Simulation summary

## C1 Co2 Mn2 [P4/mmm, no. 123]
r2SCAN results
volume per atom: 11.4 Å3/atom

## Ca3 O5 Ti1 [P2_1, no. 4], without spin polarization
r2SCAN results
ρ_calc: 3.44 g/cc
cohesive energy (E_coh): 6.04 eV atom⁻¹